First-principles data

r²SCAN+rVV10 predicts that B1 BaO with 1 substitutional Ca on the Ba sublattice per 16-formula-unit supercell (stress-free, space group R3m, pseudocubic axes a ≤ b ≤ c) (remark: not checked against measurements; includes local shifts around the defects) has an average Ba polar off-centering along a of 0.024 Å, an average Ba polar off-centering along b of 0.024 Å and an average polar displacement of Ba along c of 0.024 Å.

B3LYP-D4/C-PCM gives the aqueous cleavage of the Si-O bond of Si(OH)2-O in the ring Si(OH)2O(SiH2O)2 (a cluster model of strained SiO2) by water (helped by NH3) (3 further explicit waters, etchant at 1 mol/L, associative path) (remark: this method missed its lab check) a Gibbs free energy increase at 25 °C between the two points that define the ωB97M-V barrier of 45.5 kJ mol⁻¹.

r²SCAN+rVV10 predicts that the reaction O-ZnEt* + H2O2 → O-Zn(OEt)* + H2O (oxidant's insertion; following O-H* + ZnEt2 → O-ZnEt* + C2H6; the grafted Zn is bonded to one O and one OH of the surface) on hydroxylated ZnO (wurtzite) (0001), 5.6 bridging OH/nm^2 (1.08 nm² cell) (remark: not checked against measurements; a higher saddle may lie on the way; other bonds change too; the polar slab has an unscreened field; the saddle covers only a later part of the step; the saddle covers only part of the step) has an activation energy of the reverse reaction starting from the adsorbed products of 3.00 eV.

r²SCAN on HSE06 geometries gives substitutional Si on the Zr site complexed with substitutional C on the O site (SiZr–CO) in baddeleyite (ZrO2) (charge +3, spin 1/2, on the O site with 3 Zr at a mean 2.09 Å, about C1 symmetry, nucleus: O with 1 C at 1.33 Å and 2 Zr at 2.13 to 2.35 Å, 1.33 Å from the atom with the most spin) (remark: in a test radical the isotropic part was over 25% off the all-electron value) a ¹⁷O isotropic hyperfine coupling constant of -25.7 MHz and an anisotropic ¹⁷O hyperfine coupling constant b (A∥ = a + 2b) of -20.0 MHz.

hybrid DFT (HSE06) gives a Rh interstitial defect (Rh_i) in α-Al2O3 (charge +1, spin 1, about S6 symmetry, nucleus: O with 4 Al at 1.88 to 2.09 Å and 1 Rh at 2.15 Å, 2.15 Å from the atom with the most spin, mean of 6 alike) a smallest-magnitude principal value of the ¹⁷O hyperfine tensor of -25.8 MHz, a ¹⁷O principal hyperfine coupling constant (middle by magnitude) of -25.9 MHz, a principal component of A(¹⁷O) with the largest absolute value of -48.9 MHz and an A_iso^core(¹⁷O) of 5.36 MHz.

hybrid DFT (HSE06) predicts that an Al vacancy complexed with substitutional Mg on the Al site (VAl–MgAl) in AlN (net spin 2 μB at charge 0 and 3 μB at charge -1) (remark: the spin is unsure; may be a broken-symmetry spin state; such values missed their lab check) has a full width at half maximum of the emission band at 0 K for electron capture at charge 0 of 0.44 eV and a PL band width W(0 K) for hole capture by the -1 state of 0.45 eV.

DFT (PBEsol) gives a S interstitial defect (S_i) in hafnon (HfSiO4) (in the lowest form on its migration path) (remark: not checked against measurements) a relaxation volume ΔV_rel of the +2 charge state, Fermi energy at the valence band edge of 11.1 Å³ and a defect relaxation volume in charge state +2 at EF = E_CBM of 18.4 Å³.

PBE0-D3(BJ)//ωB97X-D3(BJ) predicts that the gas-phase adduct of RhCl(CO) with H2S preceding oxidative addition to form RhH(SH)Cl(CO) (triplet) (remark: not checked against measurements) has a relative enthalpy at 298 K (vs. separated reactants) of -67.7 kJ mol⁻¹.

hybrid DFT (HSE06) gives a near-interfacial O_i defect in the SiO2-on-4H-SiC(11-20) structure (1.7 Å into the 4H-SiC from interface 2, bonded to 3 Si at charge +2, bonded to 1 C + 1 Si at charge -2) (remark: one site in one model; includes a wider rearrangement of the stack; the defect moves or rebonds away from this site; not converged with the cell's size; this method missed its lab check; includes rebonding) a mass-weighted atomic displacement on charge capture or emission, ΔQ (+2/0) of 10.8 amu^½ Å.

r²SCAN+rVV10 gives a surface Ge atom (bonded to 3 Ge, and to Cl of the adsorbate; 0.5 Å below the adsorbate-free surface's top heavy atom) beside the adsorbed product of the step SiCl3* → SiCl2* + Cl* (earlier: Si2Cl6 dissociates at its bond to SiCl3; SiCl3 = trichlorosilyl) on bare Ge(100) in the p(2×2) buckled-dimer reconstruction (coverage 0.78 per nm²) (remark: the product may have lower forms) a min. Ge-Ge bond distance of 2.44 Å, a largest bonded Ge–Ge distance of 2.51 Å and a Ge(surface)-Cl(adsorbate) bond distance of 2.19 Å.

rev-vdW-DF2//r²SCAN+rVV10 gives MeOH adsorbed on GaN(0001), with three Cl for every four top Ga atoms (coverage 0.95 per nm², intact) (remark: not checked against measurements; the slab has an unscreened polarization field; at best metastable, as a reacted form is lower in r2SCAN+rVV10) an adsorption energy E_ads (negative = exothermic) of -0.38 eV.

r²SCAN+rVV10 gives wurtzite GaN with Cr on 25% of the cation sites (stress-free, one quasi-random Ga36Cr12N48 cell) an average Bader charge of Ga of 1.66 e, an average Bader charge of Cr of 1.55 e and an average Bader charge of N of -1.63 e.

r²SCAN+rVV10 gives the band of the O-H stretch of weakly hydrogen-bonded OH bonded to Hf and Si (mixed with the O-H stretch of hydrogen-bonded OH bonded to Si; one mode per cell) at the reacting site after the step O-HfCl3* + Me2NNH2 → O-HfCl2(NHNMe2)* + HCl (earlier: HfCl4 binds at O-H and loses Cl as HCl) on hydroxylated α-cristobalite SiO2(101) (single silanols, 4.9 OH/nm²) (1.6 nm² cell) (remark: such values missed their lab check in r2SCAN+rVV10; the product may have lower forms; rough for a hydrogen-bonded group) a Morse estimate of the anharmonic vibrational wave number of 3446 cm^-1.

ωB97X-D3(BJ) predicts that gaseous Cu(nacnac)(C2H4)⁺ (doublet, cation of: (N,N'-dimethyl-2,4-pentanediiminato)(ethylene)copper) has a distance from central Cu to ligand N of 1.987 Å, a distance from central Cu to ligand C of 2.045 Å, a C2H4-Cu-N angle of 131 degrees and a N–Cu–N angle of 99 deg.

r²SCAN with half a core hole gives an O atom (neighbours Ga at 1.86 Å (which has 3 O), In at 2.12 Å (5 O), In at 2.19 Å (5 O); 3.13 Å from the defect) at an O vacancy (charge 0; the missing O was bonded to 1 In, 1 Ga and 2 Zn; nearest metals Ga at 1.5 Å, In at 1.9 Å, Zn at 2.4 Å, Zn at 2.5 Å and Zn at 3.6 Å) in low-density non-crystalline InGaZnO4 (mass density 5.24 g/cm³) (1 eV broadening, energy scale calibrated to ZnO's measured peak) (remark: such values missed their lab check; a learned potential made the glass) an O K-edge onset energy (σ = 0.25 Mb) of 531.03 eV, an O K-edge XAS centroid (528–548 eV) of 538.32 eV, an oxygen K-edge absorption peak energy (1st of 4 peaks) of 533.4 eV, an O K-edge absorption peak energy (2nd of 4 peaks) of 535.4 eV, a photon energy at the 3rd of 4 O K-edge absorption maxima of 537.3 eV and an O K-edge XAS peak position (4th of 4 peaks) of 541.0 eV.

HSE06 on r²SCAN geometries predicts that a Ga atom (neighbours O at 1.87, 1.93, 1.97 and 1.99 Å; H at 1.63 Å; nearest metal Ga at 3.02 Å; 1.63 Å from the defect) at interstitial H (charge -1; as H on metal; nearest metals Ga at 1.6 Å, Ga at 1.8 Å, Ga at 2.8 Å, Ga at 2.9 Å and Ga at 3.0 Å) in a-Ga2O3 (remark: such values missed their lab check; a learned potential made the glass; usually not the lowest form at this charge) has a ⁷¹Ga NMR quadrupolar coupling parameter C_Q of 29.6 MHz and an EFG asymmetry parameter η of 0.71.

harmonic transition-state theory on optB88-vdW//rev-vdW-DF2 gives the reaction Ru(cod)(CO)3* → Ru(cyclo[CCH2CH2CHCHCH2CH2CH])(CO)3* + H* on Ru(0001) precovered with 1.3 cod per nm² (1.59 nm² cell, cod: 1,5-cyclooctadiene) (remark: the same calculation in rev-vdW-DF2 missed its lab check on clean surfaces' barriers; only an estimate, as no saddle converged; may be too fast, as any rise to the separated fragments isn't counted) a log10 γ (reaction probability per gas-phase collision with the surface, no blocking by the layer, 300 °C) of 0.0.

DFT (r2SCAN) gives interstitial hydrogen near the interface between HfO2 and Si(001) (0.1 Å into the amorphous HfO2 from interface 2, the lower (001) face of Si against HfO2, bonded to 2 Si at charge +1, bonded to 1 Si at charge -1) (remark: one site in one model; one charge is only metastable; its rebonding leaves an atom further out short of a bond; the same calculation in HSE06 missed its lab check) a thermodynamic transition level ε(0/-1) relative to the Si valence band maximum of -0.01 eV.

PBEsol on HSE06 geometries gives an O interstitial defect complexed with substitutional P on the Ge site (O_i–P_Ge) in zinc-blende SiGe (an ordered alloy, charge 0, spin 1/2, about Cs symmetry, nucleus: Si with 1 P at 2.32 Å and 3 Ge at 2.37 to 2.41 Å, 2.32 Å from the atom with the most spin, mean of 2 alike) (remark: this charge is never the stable one; probably depends on the cell's size; sensitive to the k-mesh; the isotropic part lacks core polarization) a ²⁹Si isotropic hyperfine coupling constant of -37.7 MHz and a ²⁹Si dipolar hyperfine coupling T (A∥ = a_iso + 2T) of -4.05 MHz.

HSE06 on r²SCAN geometries gives an O atom (bonded to 2 In and 1 Ga; to 2 In and 2 Ga without the defect; 2.43 Å from the defect) at interstitial H (charge -1; as H on metal; nearest metals In at 1.7 Å, In at 2.1 Å, In at 2.9 Å, Ga at 3.0 Å and In at 3.6 Å) in a-InGaO (In:Ga = 3:1) (remark: such values missed their lab check; a learned potential made the glass; usually not the lowest form at this charge; includes a lasting rearrangement of the glass) a ¹⁷O quadrupolar coupling constant C_Q of 4.50 MHz.

r²SCAN+rVV10 gives the short-circuited Ir/PbZr0.5Ti0.5O3/Ir heterostructure (tetragonal P4mm film, all layers (001)-oriented) (16 cation planes thick, ending in (Zr,Ti)O2 below and PbO above, ordered alloy, fcc Ir strained to fit the film, abrupt single-domain model, polarized toward the top interface) (remark: not checked against measurements) an out-of-plane E-field in the film (negative if depolarizing) of 0.7 MV/cm.

ωB97M-V//r²SCAN+rVV10 predicts that the reaction Cl* + H* → HCl(g) (recombinative desorption) at two bonded surface atoms (Al-Cl and Sb-H) on otherwise bare AlSb(110) (1.61 nm² cell) (remark: not checked against measurements) has a net reaction energy to the desorbed, separated products of 1.72 eV, a reaction energy, final state = products on the surface before desorption of 1.29 eV and an energy of desorption of the gaseous product of 0.43 eV.

vdW-DF2 gives O2 on unpassivated, bare Nb(110) (coverage 0.81 per nm², reacted: split into 2 × O (on Nb), 1 O-O bond opened) a shortest O(adsorbate)-Nb(surface) bond length of 2.06 Å.

r²SCAN+rVV10//rev-vdW-DF2 predicts that the dissociation of adsorbed CO2 into adsorbed CO and O on O-precovered Ir(211) (9.1 O atoms per nm²) (1.09 nm² cell) (remark: not checked against measurements; the layer rearranges into a higher form than its reference, and a lower one may exist; the layer has a lower arrangement that the search missed; the search may have missed a lower arrangement of the layer) has a ΔE_rxn (species adsorbed separately) of 0.17 eV.